* one zirconium atom on an unsupported 1H-phase MoTe₂ monolayer with one tellurium vacancy on the upper side: HSE06+rVV10 on r2SCAN+rVV10 geometries (remark: the same calculation in r2SCAN+rVV10 missed its lab check) E_sheet + E_free atom − E_sheet+atom at the most stable site 7.43 eV, transition-state energy relative to the isolated atom, for passage through the sheet -3.30 eV, energy at the most stable site relative to an adatom on the pristine sheet -4.84 eV, energy of the penetration transition state referenced to the adatom on the pristine sheet -0.72 eV
* interstitial N₂ in a-InGaZnO₄: HISS (remark: a learned potential made the glass; not checked against measurements; a lower hop is often missed; one hop doesn't show how mobile it is) site-to-site standard deviation of the lowest activation energy for a single N₂ hop (sites beside voids, charge 0) 1.06 eV